Simulation summary

Within B3LYP-D4/C-PCM, the third transition state (TS3) in the mechanism by which H₂SO₄ breaks the Mo–O bond of MoO₂(OH)-OMoO₂OH (a cluster representing MoO₃) in water (3 further explicit waters, etchant at 1 mol/L, its parts already together, a path on which the metal first binds the new group; at this point: Mo-O breaks) is found to have a r(Mo–O_leaving) of 2.930 angstrom and a magnitude of the unstable-mode frequency of 35 1/cm.